Within ωB97M-V//ωB97X-D3(BJ), the reaction SiH$_4$⁺(g, rearranged) → SiH$_3$⁺(g) + H(g) (remark: not checked against measurements) is found to have a dissociation energy at 0 K of 1.01 eV.